Relaxed structures from a DFT study of Mn substituting for Si at the coincidence interface of B20 CoSi(001) with O-terminated α-quartz SiO2(0001)

They can include metastable forms and reference structures, such as a clean host or a free molecule. Learned potentials proposed many of the starting structures, and made any amorphous part.

A periodic cell (Co64MnSi63, net moment 6.4 μB), relaxed in r2SCAN:
128
Lattice="0 8.7648 8.7648 8.7648 0 8.7648 8.7648 8.7648 0" pbc="T T T"
Co 0.625 0.627 0.627
Co 5.021 5.011 0.642
Co 3.729 2.783 1.464
Co 8.126 7.21 1.554
Co 1.462 3.731 2.783
Co 6.009 3.764 2.815
Co 5.931 8.125 2.828
Co 10.302 8.112 2.82
Si 5.051 5.859 2.895
Si 9.428 10.255 2.868
Co 2.781 1.464 3.732
Mn 3.698 3.699 3.7
Si 8.075 8.08 3.697
Co 7.205 10.314 3.744
Co 7.211 5.941 3.755
Co 2.813 6.011 3.765
Co 5.01 0.641 5.024
Co 0.639 5.023 5.012
Co 9.41 5.023 5.026
Co 5.024 9.412 5.024
Co 9.403 9.392 5.02
Si 10.31 11.654 5.036
Si 5.857 2.895 5.053
Co 5.08 5.082 5.082
Si 5.903 7.286 5.076
Si 10.274 7.258 5.072
Co 8.123 2.827 5.934
Si 2.893 5.053 5.86
Si 7.284 5.075 5.906
Co 3.753 7.213 5.942
Co 8.137 7.22 5.942
Co 12.51 7.205 5.944
Si 11.638 9.44 5.897
Si 7.266 9.459 5.892
Co 8.145 11.598 5.926
Co 3.762 2.815 6.012
Co 10.313 3.744 7.207
Co 5.94 3.754 7.213
Co 1.552 8.127 7.21
Co 5.94 8.139 7.221
Co 10.321 8.12 7.222
Co 14.698 8.122 7.216
Co 5.942 12.512 7.206
Co 10.323 12.512 7.207
Si 9.454 14.651 7.249
Si 5.073 5.905 7.286
Si 9.457 5.891 7.268
Si 5.069 10.276 7.258
Si 9.458 10.271 7.253
Si 13.84 10.258 7.274
Co 7.208 1.554 8.128
Si 8.078 3.696 8.077
Co 2.825 5.933 8.125
Co 7.219 5.941 8.139
Co 11.596 5.925 8.147
Si 3.695 8.077 8.08
Si 8.082 8.084 8.084
Si 12.46 8.07 8.09
Co 2.818 10.304 8.113
Co 7.22 10.323 8.121
Co 11.587 10.314 8.137
Si 8.088 12.462 8.07
Si 12.457 12.47 8.102
Co 7.213 14.7 8.122
Si 10.253 2.867 9.431
Co 5.022 5.026 9.412
Co 9.39 5.019 9.405
Co 5.018 9.405 9.392
Co 9.401 9.403 9.403
Co 13.783 9.397 9.409
Si 5.895 11.64 9.441
Co 9.407 13.785 9.398
Si 10.266 16.017 9.444
Si 14.649 7.248 9.456
Si 5.889 7.267 9.459
Si 10.269 7.252 9.46
Si 10.272 11.643 9.45
Si 14.648 11.642 9.453
Co 8.11 2.82 10.305
Si 11.652 5.035 10.313
Si 7.256 5.071 10.277
Co 3.742 7.206 10.315
Co 8.118 7.221 10.323
Co 12.51 7.206 10.325
Si 2.865 9.43 10.255
Si 11.641 9.45 10.274
Si 16.015 9.444 10.268
Si 7.25 9.46 10.271
Co 8.135 11.589 10.314
Co 12.508 11.595 10.322
Si 7.271 13.841 10.258
Si 11.639 13.834 10.273
Si 9.438 5.896 11.64
Co 5.923 8.147 11.598
Co 10.312 8.137 11.589
Si 9.448 10.274 11.643
Si 13.832 10.272 11.642
Co 10.32 12.51 11.595
Co 14.697 12.513 11.597
Si 9.451 14.65 11.643
Si 13.83 14.659 11.645
Si 5.033 10.312 11.655
Co 7.203 5.944 12.512
Si 8.068 8.09 12.462
Si 12.468 8.101 12.459
Co 7.204 10.325 12.513
Co 11.593 10.322 12.511
Si 8.099 12.459 12.47
Si 12.462 12.464 12.465
Si 16.832 12.461 12.461
Co 11.594 14.699 12.513
Si 12.458 16.834 12.461
Si 10.256 7.273 13.842
Co 9.395 9.408 13.785
Si 10.271 11.641 13.835
Si 14.657 11.645 13.833
Co 13.784 13.786 13.787
Si 14.647 16.03 13.834
Si 16.028 13.833 14.649
Co 8.12 7.215 14.7
Si 7.246 9.456 14.651
Si 11.64 9.453 14.651
Co 12.511 11.596 14.699
Si 11.643 13.832 14.66
Si 9.442 10.268 16.018
Si 13.831 14.649 16.03
Si 12.459 12.46 16.835
Si 16.838 16.84 16.84

A periodic cell (Co81MnO84Si115, net moment 0.7 μB), relaxed in r2SCAN with the first 53 atoms held:
281
Lattice="8.7644 0 0 -4.3822 17.5288 0 0.4487 0.4788 22.386" pbc="T T T"
Si 4.961 2.106 0.055
Si 5.24 7.024 0.192
Co 1.742 8.999 0.379
Si 0.798 11.449 0.407
Si 0.875 2.585 0.453
Si -3.545 15.672 0.505
Si 0.904 15.664 0.513
Co 1.72 0.313 0.612
Co 6.08 4.742 0.554
Co 1.71 4.808 0.555
Si 0.775 6.864 0.585
Co 6.117 9.206 0.722
Co 1.696 13.531 0.729
Co 6.09 0.322 0.773
Co -2.66 13.545 0.801
Si -0.496 4.602 1.247
Si 8.269 0.207 1.279
Si -0.508 8.976 1.32
Si 3.877 13.313 1.329
Si 3.868 0.141 1.441
Co 3.057 2.437 1.383
Si 3.843 4.599 1.356
Co -1.408 6.84 1.446
Co 3.075 6.915 1.446
Si 3.875 9.056 1.356
Co -1.292 11.284 1.366
Si -0.504 13.457 1.439
Co 7.423 2.461 1.516
Co 2.893 11.208 1.535
Co -1.381 15.606 1.588
Co 3.031 15.618 1.562
Si 5.923 9.866 20.24
Si 1.779 1.91 20.289
Si 1.935 6.838 20.293
Si 1.665 12.05 20.29
Si -2.712 14.77 20.303
Si 1.408 17.558 20.334
Si 5.902 5.007 20.362
O 5.599 11.293 20.96
O 2.257 5.487 21.055
O 2.32 0.68 21.152
O 5.605 1.396 21.216
O 0.958 2.953 21.24
O -2.026 13.551 21.185
O 5.63 6.295 21.336
O 5.339 15.816 21.296
O 1.158 16.252 21.252
O 1.503 8 21.426
O 6.083 8.739 21.401
O 1.635 10.843 21.438
O 1.351 13.187 21.415
O 6.093 3.86 21.544
Si -2.283 12.115 22.076
Co 0.82 1.551 2.705
Si 1.704 3.793 2.687
Si 6.056 3.762 2.703
Co 0.801 5.924 2.732
Co 5.184 5.907 2.688
Si 1.694 8.179 2.705
Si 6.039 8.162 2.732
Co 0.772 10.284 2.665
Co 5.187 1.569 2.764
Co 5.19 10.329 2.791
Si -2.737 12.509 2.768
Si 1.67 12.565 2.807
Co 0.791 14.71 2.848
Co 5.149 14.7 2.806
Si -2.726 16.94 2.785
Si 1.697 16.937 2.815
Si -1.337 5.956 3.542
Si 3.059 5.976 3.543
Si -1.364 10.349 3.534
Si 3.046 1.59 3.556
Si 7.447 1.582 3.577
Co -0.404 3.722 3.629
Co 3.942 3.713 3.623
Co -0.437 8.104 3.627
Co 3.953 8.093 3.642
Si 3.046 10.344 3.583
Si -1.357 14.734 3.642
Si 3.037 14.737 3.639
Co -0.451 12.461 3.679
Co 3.921 12.492 3.687
Co -0.439 16.871 3.706
Co 3.946 16.892 3.708
Co 1.735 0.281 4.932
Co 6.128 0.279 4.944
Co 6.125 4.63 4.869
Co 1.756 4.65 4.865
Si 0.873 6.787 4.947
Si 5.251 6.761 4.949
Co 1.72 9.038 4.883
Co 6.095 9.026 4.899
Co -2.662 13.41 4.933
Si 0.881 2.409 4.951
Si 5.255 2.404 4.967
Si 0.849 11.161 4.986
Si 5.237 11.171 4.981
Co 1.706 13.409 4.973
Si -3.545 15.563 5.024
Si 0.861 15.572 5.058
Si 3.853 0.212 5.828
Co 3.018 2.468 5.814
Co 7.4 2.477 5.813
Si -0.503 4.61 5.75
Si 3.894 4.59 5.761
Co -1.376 6.83 5.782
Co 3.01 6.829 5.813
Si -0.532 8.99 5.758
Si 3.855 8.97 5.776
Si -0.509 13.37 5.819
Si 3.852 13.358 5.82
Si 8.214 0.233 5.913
Co -1.392 11.236 5.852
Co 2.966 11.222 5.857
Co -1.396 15.631 5.86
Co 2.985 15.621 5.885
Co 5.162 1.477 7.076
Co 0.857 1.569 7.085
Si 1.722 3.773 7.141
Co 0.832 5.907 7.085
Co 5.205 5.884 7.09
Si 6.047 8.134 7.113
Co 0.803 10.248 7.096
Co 5.15 10.284 7.107
Si 1.689 8.129 7.152
Si -2.74 12.527 7.211
Co 0.789 14.694 7.195
Co 5.145 14.682 7.156
Si -2.703 16.934 7.22
Si 6.104 3.661 7.262
Si 1.645 12.481 7.347
Si 1.69 16.964 7.364
Si 3.053 5.955 7.949
Si 7.45 6.01 7.94
Co -0.454 8.104 7.95
Si 2.942 14.645 7.939
Si -1.417 14.659 7.865
Si 3.157 1.6 8.029
Co 3.946 3.732 7.976
Co -0.39 3.813 7.991
Si 2.993 10.295 7.951
Si -1.274 10.395 8.016
Co 3.896 12.466 8.008
Mn 7.423 1.485 8.125
Co 3.899 8.075 8.053
Co -0.533 12.569 8.06
Co -0.493 16.806 8.243
Co 3.957 16.8 8.166
Co 1.73 0.439 9.24
Co 6.115 9.054 9.178
Co 1.724 4.671 9.291
Co 6.175 4.739 9.25
Si 5.304 6.82 9.348
Si 0.769 2.452 9.441
Co 1.73 8.939 9.369
Co -2.761 13.384 9.371
Si 0.829 6.836 9.452
Co 0.63 11.111 9.524
Si 5.21 11.113 9.459
Co 1.706 15.944 9.469
Co 5.411 0.839 9.636
Co 1.866 13.315 9.592
Si -2.801 15.755 9.569
Co -0.287 14.525 9.8
Co 3.934 14.927 9.88
Si 4.051 4.726 9.952
Si -0.537 9.12 10.028
Co 2.94 11.052 10.015
Co 7.225 2.77 10.055
Co -1.333 7.012 10.148
Co 3.037 2.499 10.202
Si -0.481 4.833 10.197
Co 2.986 6.708 10.245
Si 4.005 9.038 10.163
Si 3.136 17.534 10.216
Si -1.065 12.366 10.424
Si -0.878 17.587 10.511
Si 4.042 12.851 10.663
Si 1.65 14.725 11.326
Si 5.599 2.102 11.42
Si 1.907 5.149 11.446
Si 1.634 10.045 11.477
O 4.029 8.053 11.583
O 3.804 17.714 11.73
O 0.207 4.984 11.91
O 4.201 2.777 12.03
O 7.109 6.82 12.025
O -1.319 12.082 12.035
O 0.165 14.856 12.08
O -1.174 17.039 12.055
O 0.18 9.974 12.291
O 4.314 12.76 12.29
O 2.596 14.735 12.661
O 6.509 1.895 12.788
O 2.511 4.563 12.841
O 2.516 9.695 12.832
Si -0.697 6.005 12.964
Si 7.851 1.003 13.096
Si 3.637 8.574 13.099
Si -0.563 11.151 13.125
Si -0.481 15.983 13.073
Si 3.613 3.513 13.375
Si 3.663 13.751 13.381
O 0.327 1.932 13.585
O 0.461 6.854 13.701
O 4.903 9.237 13.81
O 0.498 12.07 13.92
O 0.609 16.806 13.921
O 7.348 5.008 14.013
O 3.031 7.38 14.004
O 4.787 14.691 14.012
O 4.779 4.288 14.132
O -1.532 10.394 14.142
O -1.447 15.208 14.091
O 2.883 2.38 14.244
O 3.111 17.526 14.304
O 2.963 12.857 14.517
Si 1.403 2.022 14.809
Si 1.641 7.047 14.783
Si 6.043 9.614 14.876
Si -2.679 14.622 14.947
Si 6.136 4.554 14.973
Si 1.746 17.068 15.039
Si 1.593 12.249 15.095
O 1.472 0.575 15.498
O -2.424 13.107 15.467
O 1.834 5.692 15.623
O 6.568 8.248 15.567
O 6.539 3.185 15.715
O 1.943 10.821 15.745
O 1.24 8.266 15.757
O 2.065 15.696 15.817
O 1.033 3.175 15.878
O 5.629 0.711 16.04
O 5.828 5.731 16.031
O 5.486 10.628 16.006
O 1.018 13.28 16.204
O -2.96 15.54 16.232
Si 5.858 12.076 16.63
Si 1.411 4.535 16.672
Si 6.095 7.179 16.688
Si 1.478 9.58 16.655
Si -3.017 17.069 16.729
Si 5.997 2.102 16.794
Si 1.468 14.67 16.915
O 4.707 7.688 17.336
O 4.508 12.601 17.336
O 0.092 9.979 17.379
O 4.689 2.701 17.516
O 0.078 4.958 17.478
O 4.346 17.252 17.51
O 0.165 15.344 17.566
O -1.711 17.288 17.649
O 2.677 4.372 17.657
O 2.629 9.299 17.741
O -1.697 11.92 17.703
O 7.254 7.051 17.807
O 7.18 1.856 17.857
O 2.623 14.359 18.005
Si 3.815 8.465 18.432
Si -0.634 10.949 18.442
Si 3.78 3.576 18.529
Si -0.676 16.378 18.487
Si 8.162 0.798 18.589
Si -0.537 5.992 18.558
Si 3.779 13.37 18.55
O 0.696 1.554 19.135
O 0.341 17.45 19.134
O 4.739 9.529 19.223
O 0.466 11.847 19.226
O 4.753 4.634 19.311
O 0.666 6.778 19.27
O 4.91 14.19 19.334
O 3.207 7.404 19.467
O -1.424 10.001 19.485
O 3.054 12.276 19.517
O -1.506 15.448 19.503
O 3.05 2.633 19.584
O 7.319 5.176 19.626
O 2.913 17.571 19.726

A periodic cell (Co81MnO84Si115, net moment 8.6 μB), relaxed in r2SCAN with the first 53 atoms held:
281
Lattice="8.7644 0 0 -4.3822 17.5288 0 0.4487 0.4788 22.386" pbc="T T T"
Si 4.961 2.106 0.055
Si 5.24 7.024 0.192
Co 1.742 8.999 0.379
Si 0.798 11.449 0.407
Si 0.875 2.585 0.453
Si -3.545 15.672 0.505
Si 0.904 15.664 0.513
Co 1.72 0.313 0.612
Co 6.08 4.742 0.554
Co 1.71 4.808 0.555
Si 0.775 6.864 0.585
Co 6.117 9.206 0.722
Co 1.696 13.531 0.729
Co 6.09 0.322 0.773
Co -2.66 13.545 0.801
Si -0.496 4.602 1.247
Si 8.269 0.207 1.279
Si -0.508 8.976 1.32
Si 3.877 13.313 1.329
Si 3.868 0.141 1.441
Co 3.057 2.437 1.383
Si 3.843 4.599 1.356
Co -1.408 6.84 1.446
Co 3.075 6.915 1.446
Si 3.875 9.056 1.356
Co -1.292 11.284 1.366
Si -0.504 13.457 1.439
Co 7.423 2.461 1.516
Co 2.893 11.208 1.535
Co -1.381 15.606 1.588
Co 3.031 15.618 1.562
Si 5.923 9.866 20.24
Si 1.779 1.91 20.289
Si 1.935 6.838 20.293
Si 1.665 12.05 20.29
Si -2.712 14.77 20.303
Si 1.408 17.558 20.334
Si 5.902 5.007 20.362
O 5.599 11.293 20.96
O 2.257 5.487 21.055
O 2.32 0.68 21.152
O 5.605 1.396 21.216
O 0.958 2.953 21.24
O -2.026 13.551 21.185
O 5.63 6.295 21.336
O 5.339 15.816 21.296
O 1.158 16.252 21.252
O 1.503 8 21.426
O 6.083 8.739 21.401
O 1.635 10.843 21.438
O 1.351 13.187 21.415
O 6.093 3.86 21.544
Si -2.283 12.115 22.076
Co 0.818 1.554 2.71
Co 5.192 1.592 2.736
Si 1.704 3.797 2.693
Si 6.042 3.773 2.699
Co 0.801 5.939 2.727
Co 5.178 5.914 2.697
Si 1.684 8.184 2.71
Si 6.034 8.156 2.747
Co 0.753 10.271 2.698
Co 5.19 10.332 2.796
Si -2.734 12.507 2.772
Si 1.657 12.551 2.794
Co 0.794 14.716 2.848
Co 5.152 14.692 2.803
Si -2.716 16.946 2.781
Si 1.691 16.947 2.816
Si 3.054 1.594 3.55
Si -1.343 5.954 3.546
Si -1.364 10.358 3.544
Si 7.439 1.584 3.575
Co -0.413 3.72 3.622
Co 3.932 3.72 3.627
Si 3.051 5.974 3.552
Co 3.931 8.099 3.642
Si 3.033 10.332 3.582
Si -1.356 14.739 3.642
Si 3.042 14.737 3.627
Co -0.454 8.103 3.663
Co -0.446 12.479 3.675
Co 3.911 12.476 3.697
Co -0.448 16.872 3.708
Co 3.956 16.886 3.689
Co 1.746 0.296 4.929
Co 6.117 4.63 4.873
Co 1.741 4.651 4.879
Si 5.232 6.766 4.949
Co 1.708 9.039 4.897
Co 6.11 9.017 4.906
Co -2.655 13.405 4.936
Co 1.74 13.403 4.948
Co 6.14 0.287 4.959
Si 0.872 2.413 4.958
Si 5.245 2.4 4.952
Si 0.859 6.786 4.956
Si 0.848 11.158 4.983
Si 5.239 11.166 4.998
Si -3.54 15.553 5.02
Si 0.872 15.583 5.044
Si -0.513 4.604 5.74
Si 3.869 0.212 5.846
Si 8.244 0.204 5.842
Co 3.013 2.428 5.843
Co 7.379 2.461 5.827
Si 3.874 4.583 5.76
Co -1.404 6.847 5.795
Co 2.986 6.816 5.826
Si 3.843 8.949 5.779
Si -0.556 9.015 5.833
Co -1.37 11.261 5.833
Si -0.488 13.39 5.796
Si 3.874 13.366 5.827
Co -1.402 15.649 5.844
Co 2.965 11.236 5.862
Co 2.997 15.616 5.868
Co 0.784 1.543 7.087
Co 5.216 1.504 7.088
Si 1.695 3.742 7.135
Co 0.807 5.889 7.085
Co 5.187 5.897 7.082
Co 0.808 10.289 7.109
Co 5.103 10.26 7.107
Si 6.074 3.731 7.188
Si 1.666 8.138 7.157
Si 6.068 8.178 7.175
Si -2.706 12.497 7.215
Co 0.837 14.717 7.158
Co 5.172 14.692 7.159
Si -2.71 16.936 7.239
Si 1.704 12.52 7.349
Si 1.685 16.943 7.332
Si -1.372 14.679 7.833
Co -0.418 3.752 7.946
Si 7.402 1.526 7.979
Co 3.932 3.714 7.962
Si 3.025 5.933 7.953
Si 7.439 5.977 7.957
Co -0.452 8.059 7.978
Si 2.984 10.3 7.98
Co 3.92 12.478 8.01
Co -0.415 12.658 8.043
Si 2.99 14.697 7.957
Si 3.167 1.58 8.052
Co 3.867 8.048 8.064
Co 3.917 16.921 8.111
Co -0.484 16.83 8.226
Mn -1.365 10.506 8.256
Co 6.144 4.682 9.234
Co 1.719 0.438 9.261
Co 1.692 4.618 9.292
Co 6.009 8.917 9.296
Co -2.696 13.4 9.336
Si 5.264 6.761 9.374
Co 1.723 8.92 9.387
Si 5.213 11.072 9.441
Si 0.692 2.42 9.544
Si 0.795 6.786 9.476
Co 0.698 11.144 9.5
Co 1.783 16.011 9.47
Co 5.463 0.856 9.636
Co 1.941 13.386 9.595
Si -2.587 15.746 9.632
Co -0.255 14.613 9.806
Co 7.172 2.65 9.86
Si 4.013 4.692 9.942
Co 4.076 15.042 9.852
Si -0.552 9.045 10.029
Co 2.96 11.072 10.041
Co 3.036 2.488 10.22
Si -0.518 4.699 10.21
Co -1.347 6.926 10.16
Si 3.948 8.992 10.204
Si 3.265 17.683 10.204
Co 2.941 6.667 10.252
Si -0.977 12.426 10.388
Si -0.826 17.622 10.517
Si 4.111 12.915 10.598
Si 1.664 14.785 11.322
Si 5.71 2.144 11.428
Si 1.874 5.092 11.45
Si 1.595 10.008 11.455
O 3.957 8.005 11.621
O 3.829 17.687 11.774
O 0.194 4.918 11.931
O 4.274 2.809 12
O 7.073 6.732 12.029
O -1.285 12.109 11.984
O 0.188 14.886 12.098
O -1.131 17.083 12.067
O 0.109 9.942 12.218
O 4.356 12.802 12.23
O 2.631 14.762 12.638
O 6.499 1.854 12.845
O 2.522 4.531 12.835
O 2.445 9.671 12.834
Si -0.708 5.951 12.969
Si 7.865 0.992 13.124
Si 3.576 8.562 13.123
Si -0.595 11.136 13.078
Si -0.467 16.009 13.088
Si 3.674 13.747 13.345
Si 3.642 3.491 13.357
O 0.337 1.934 13.601
O 0.438 6.832 13.692
O 4.832 9.247 13.829
O 0.48 12.005 13.909
O 7.359 4.967 14.04
O 2.995 7.372 14.042
O 4.782 14.667 14.03
O 0.622 16.806 13.957
O 4.778 4.277 14.147
O -1.6 10.391 14.066
O -1.459 15.228 14.08
O 2.909 2.345 14.206
O 3.139 17.518 14.342
O 2.949 12.813 14.434
Si 1.434 2.007 14.803
Si 1.597 7.036 14.796
Si 6.01 9.615 14.858
Si -2.674 14.622 14.948
Si 6.133 4.537 14.991
Si 1.594 12.219 15.06
Si 1.768 17.062 15.064
O 1.5 0.559 15.491
O 6.55 8.25 15.543
O -2.402 13.109 15.47
O 1.797 5.686 15.637
O 6.535 3.174 15.741
O 1.956 10.805 15.735
O 1.188 8.261 15.761
O 2.085 15.683 15.83
O 1.08 3.151 15.886
O 5.825 5.729 16.032
O 5.5 10.633 16.006
O 5.643 0.694 16.074
O 1.036 13.268 16.165
O -2.96 15.533 16.238
Si 1.471 9.574 16.65
Si 5.866 12.082 16.629
Si 1.413 4.519 16.684
Si 6.102 7.18 16.677
Si -3.011 17.064 16.729
Si 5.995 2.092 16.817
Si 1.469 14.649 16.906
O 4.725 7.688 17.347
O 4.51 12.606 17.329
O 0.095 9.995 17.378
O 4.68 2.689 17.526
O 0.076 4.921 17.496
O 4.348 17.261 17.504
O 0.16 15.321 17.555
O 2.683 4.383 17.666
O 2.627 9.278 17.727
O -1.7 11.928 17.715
O -1.708 17.278 17.653
O 7.281 7.049 17.776
O 7.176 1.861 17.886
O 2.608 14.335 18.011
Si 3.819 8.462 18.432
Si -0.635 10.954 18.445
Si 3.78 3.576 18.535
Si -0.67 16.363 18.481
Si 8.164 0.795 18.595
Si -0.532 5.985 18.551
Si 3.779 13.362 18.552
O 0.7 1.55 19.136
O 0.349 17.435 19.127
O 4.736 9.532 19.225
O 0.464 11.851 19.23
O 4.755 4.632 19.314
O 0.671 6.774 19.263
O 4.906 14.188 19.337
O 3.21 7.406 19.471
O -1.423 9.999 19.485
O 3.058 12.265 19.52
O -1.501 15.441 19.503
O 3.05 2.635 19.591
O 7.314 5.189 19.623
O 2.917 17.565 19.733

A periodic cell (Co81MnO84Si115, net moment 9.6 μB), relaxed in r2SCAN with the first 53 atoms held:
281
Lattice="8.7644 0 0 -4.3822 17.5288 0 0.4487 0.4788 22.386" pbc="T T T"
Si 4.961 2.106 0.055
Si 5.24 7.024 0.192
Co 1.742 8.999 0.379
Si 0.798 11.449 0.407
Si 0.875 2.585 0.453
Si -3.545 15.672 0.505
Si 0.904 15.664 0.513
Co 1.72 0.313 0.612
Co 6.08 4.742 0.554
Co 1.71 4.808 0.555
Si 0.775 6.864 0.585
Co 6.117 9.206 0.722
Co 1.696 13.531 0.729
Co 6.09 0.322 0.773
Co -2.66 13.545 0.801
Si -0.496 4.602 1.247
Si 8.269 0.207 1.279
Si -0.508 8.976 1.32
Si 3.877 13.313 1.329
Si 3.868 0.141 1.441
Co 3.057 2.437 1.383
Si 3.843 4.599 1.356
Co -1.408 6.84 1.446
Co 3.075 6.915 1.446
Si 3.875 9.056 1.356
Co -1.292 11.284 1.366
Si -0.504 13.457 1.439
Co 7.423 2.461 1.516
Co 2.893 11.208 1.535
Co -1.381 15.606 1.588
Co 3.031 15.618 1.562
Si 5.923 9.866 20.24
Si 1.779 1.91 20.289
Si 1.935 6.838 20.293
Si 1.665 12.05 20.29
Si -2.712 14.77 20.303
Si 1.408 17.558 20.334
Si 5.902 5.007 20.362
O 5.599 11.293 20.96
O 2.257 5.487 21.055
O 2.32 0.68 21.152
O 5.605 1.396 21.216
O 0.958 2.953 21.24
O -2.026 13.551 21.185
O 5.63 6.295 21.336
O 5.339 15.816 21.296
O 1.158 16.252 21.252
O 1.503 8 21.426
O 6.083 8.739 21.401
O 1.635 10.843 21.438
O 1.351 13.187 21.415
O 6.093 3.86 21.544
Si -2.283 12.115 22.076
Co 0.818 1.56 2.693
Si 1.701 3.788 2.693
Si 6.041 3.765 2.697
Co 0.805 5.921 2.731
Co 5.18 5.914 2.694
Si 1.686 8.169 2.709
Si 6.036 8.158 2.743
Co 0.768 10.272 2.673
Co 5.18 1.568 2.766
Co 5.177 10.326 2.796
Si -2.75 12.507 2.773
Si 1.669 12.567 2.799
Co 5.147 14.702 2.798
Si -2.73 16.941 2.79
Si 1.679 16.927 2.816
Co 0.797 14.709 2.858
Si -1.336 5.95 3.546
Si -1.372 10.343 3.537
Si 3.034 1.588 3.559
Si 7.439 1.579 3.576
Co -0.412 3.725 3.621
Co 3.934 3.714 3.63
Si 3.054 5.969 3.553
Co -0.437 8.096 3.633
Co 3.938 8.104 3.642
Si 3.032 10.348 3.587
Si -1.359 14.729 3.644
Si 3.031 14.723 3.634
Co -0.449 12.458 3.664
Co 3.901 12.482 3.706
Co -0.451 16.879 3.714
Co 3.93 16.87 3.689
Co 1.73 0.278 4.948
Co 6.115 0.266 4.94
Co 1.739 4.641 4.88
Co 6.112 4.639 4.868
Si 5.24 6.766 4.946
Co 1.71 9.037 4.888
Co 6.09 9.014 4.904
Co -2.663 13.403 4.939
Si 0.861 2.399 4.952
Si 5.234 2.396 4.964
Si 0.853 6.765 4.962
Si 0.836 11.156 4.983
Si 5.231 11.164 4.989
Co 1.712 13.4 4.976
Si -3.545 15.55 5.014
Si 0.845 15.558 5.054
Si 3.838 0.207 5.845
Si 8.239 0.202 5.819
Co 2.986 2.434 5.842
Co 7.379 2.455 5.792
Si -0.514 4.592 5.762
Si 3.864 4.578 5.765
Co -1.39 6.801 5.816
Co 2.987 6.826 5.82
Si -0.54 8.968 5.767
Si 3.854 8.964 5.782
Co -1.398 11.205 5.843
Si -0.507 13.351 5.803
Si 3.853 13.358 5.827
Co 2.938 11.216 5.855
Co -1.4 15.628 5.856
Co 2.966 15.616 5.872
Co 0.781 1.534 7.095
Co 5.164 1.499 7.082
Co 0.824 5.883 7.11
Co 5.178 5.894 7.069
Si 6.05 8.125 7.125
Co 0.808 10.245 7.09
Co 5.153 10.275 7.112
Si 1.683 3.736 7.173
Si 6.075 3.713 7.187
Si 1.682 8.115 7.179
Si -2.744 12.514 7.19
Co 0.811 14.684 7.21
Co 5.146 14.693 7.154
Si -2.743 16.92 7.236
Si 1.633 16.928 7.322
Si 1.664 12.483 7.384
Si -1.404 14.615 7.817
Si 7.359 1.498 7.893
Co 3.932 3.699 7.95
Co -0.457 3.752 7.958
Si 3.037 5.947 7.954
Si -1.279 5.961 8.04
Co -0.451 8.095 7.964
Si 2.993 10.29 7.957
Si -1.274 10.386 8.013
Co -0.542 12.538 8.014
Co 3.912 12.475 8.016
Si 2.993 14.693 7.957
Si 3.126 1.577 8.056
Co 3.899 8.078 8.051
Co 3.875 16.921 8.08
Co -0.546 16.767 8.257
Co 6.101 4.675 9.203
Co 6.125 9.055 9.184
Co 1.657 0.418 9.283
Co 1.799 4.619 9.32
Si 5.301 6.801 9.348
Co 1.738 8.94 9.394
Co -2.717 13.381 9.35
Si 0.676 2.46 9.517
Si 0.825 6.783 9.482
Si 5.23 11.116 9.453
Co 0.667 11.163 9.519
Co 1.756 16.012 9.487
Co 1.976 13.42 9.585
Co 5.479 0.699 9.658
Si -2.505 15.713 9.656
Co 7.085 2.587 9.757
Co -0.264 14.523 9.772
Co 4.11 15.12 9.845
Si 4.03 4.725 9.936
Si -0.509 9.143 10.023
Co 2.955 11.095 9.999
Si 7.824 0.271 10.177
Co 3.077 2.455 10.228
Co 2.998 6.73 10.226
Co -1.349 7.056 10.173
Si 4.005 9.044 10.165
Mn -0.51 4.648 10.374
Si -1.039 12.37 10.421
Si -0.879 17.614 10.534
Si 4.084 12.947 10.577
Si 1.663 14.756 11.342
Si 5.787 2.147 11.417
Si 1.956 5.176 11.487
Si 1.625 10.032 11.45
O 4.057 8.098 11.604
O 3.895 17.697 11.782
O 4.323 2.733 11.988
O 7.164 6.637 11.987
O -1.3 12.09 12.033
O 0.195 14.888 12.109
O -1.138 17.081 12.093
O 0.419 5.025 12.168
O 4.331 12.81 12.207
O 0.176 9.967 12.275
O 2.649 14.788 12.643
O 6.572 1.871 12.835
O 2.773 4.632 12.787
O 2.538 9.773 12.806
Si -0.594 6.025 13.039
Si 7.93 1.006 13.129
Si 3.644 8.64 13.104
Si -0.545 11.154 13.12
Si -0.433 16.025 13.105
Si 3.759 3.497 13.337
Si 3.705 13.773 13.336
O 0.394 1.961 13.594
O 0.408 7.063 13.768
O 4.907 9.298 13.825
O 0.532 12.064 13.905
O 0.677 16.836 13.934
O 3.017 7.46 14.011
O 4.851 14.685 13.968
O 4.945 4.218 14.108
O 7.465 5.077 14.143
O -1.51 10.41 14.15
O -1.396 15.255 14.133
O 2.951 2.415 14.203
O 3.192 17.54 14.35
O 2.998 12.868 14.461
Si 1.482 2.062 14.801
Si 1.637 7.133 14.809
Si 6.056 9.649 14.892
Si 6.219 4.579 15.027
Si -2.649 14.656 14.95
Si 1.633 12.274 15.07
Si 1.805 17.109 15.06
O 1.552 0.62 15.502
O -2.393 13.149 15.495
O 1.818 5.735 15.584
O 6.559 8.276 15.581
O 6.628 3.238 15.814
O 1.29 8.308 15.845
O 1.987 10.864 15.759
O 1.104 3.208 15.873
O 2.101 15.741 15.855
O 5.673 0.763 16.04
O 5.789 5.76 16.041
O 5.511 10.669 16.02
O 1.055 13.321 16.162
O -2.99 15.583 16.213
Si 5.859 12.12 16.646
Si 1.424 4.587 16.655
Si 6.07 7.206 16.697
Si 1.494 9.652 16.694
Si -3.017 17.11 16.721
Si 6.008 2.141 16.83
Si 1.475 14.697 16.915
O 4.674 7.734 17.32
O 4.489 12.64 17.32
O 0.081 10.056 17.359
O 4.664 2.734 17.491
O 0.078 4.998 17.452
O 0.15 15.354 17.546
O 4.327 17.316 17.468
O 2.678 4.442 17.663
O -1.733 17.291 17.677
O 7.223 7.067 17.824
O 2.612 9.382 17.817
O -1.725 11.968 17.751
O 7.134 1.879 17.95
O 2.599 14.371 18.033
Si 3.797 8.492 18.442
Si 3.765 3.604 18.52
Si -0.65 10.983 18.453
Si -0.682 16.378 18.489
Si 8.149 0.805 18.604
Si -0.547 6.006 18.553
Si 3.767 13.383 18.555
O 0.689 1.545 19.15
O 0.341 17.449 19.133
O 4.738 9.533 19.235
O 0.456 11.867 19.239
O 4.747 4.638 19.319
O 0.656 6.782 19.277
O 4.905 14.195 19.337
O 3.199 7.409 19.458
O -1.425 10.005 19.481
O 3.053 12.274 19.513
O -1.498 15.439 19.507
O 3.032 2.644 19.561
O 7.315 5.173 19.615
O 2.917 17.544 19.733
